First-principles data

r²SCAN run on IrPtAl₂ (space group Fm3̄m, cubic) finished: ΔHf = -0.94 eV per atom
vdW-DF-C09 run on MgZn4S3Te2 (space group Imm2) finished: ΔHf = -0.72 eV per atom
PBEsol run on Cu₂InAlSeS₃ (space group P1, triclinic) finished: ΔHf = -0.63 eV per atom
r2SCAN+SOC run on ordered Sn₀.₅Ge₀.₂₅Si₀.₂₅ (space group P3m1, trigonal) finished: ΔHf = 0.14 eV per atom